First-principles data

r2SCAN+U run on Sr2MnReO6 [C2/m, monoclinic] finished: largest local moment = 4.13 μ_B, magnetization = 0.36 T, magnitude of the spin polarization at the Fermi level = 100 %, energy gain of the FM state over the most stable alternative spin configuration = 69.7 meV per magnetic atom [experiment: Sr2MnReO6 (double perovskite, P21/c): saturation moment per atom = 0.28 μB (4.2 K, at 5 T)]
r²SCAN run on ScPt7Si2 [I4/mmm] finished: magnetization M = 0.0 Bohr magnetons per atom
the RPA on the bulk modulus (on r2SCAN's orbitals) run on corundum-type Ti2O3 [R-3c] finished: RPA bulk modulus = 235 GPa [experiment: bulk modulus = 207.6 GPa (adiabatic)]
r²SCAN run on blue gold (AuIn2), (100) slab finished: E_vac − EF = 4.3 eV